Calculated properties

* In4As3P (space group P-43m): HSE06 with spin-orbit coupling theoretical band gap 0.55 eV
* In3Mo15S19 (space group P21/m, monoclinic): DFT (r2SCAN) theoretical band gap 0.00 eV
* Y4AsTe3 (space group Cmmm, orthorhombic): r²SCAN+rVV10 energy of formation -1.67 eV per atom
* Ti3Ni7 (space group C2/m, monoclinic): DFT (r2SCAN) volume 11.8 Å³ per atom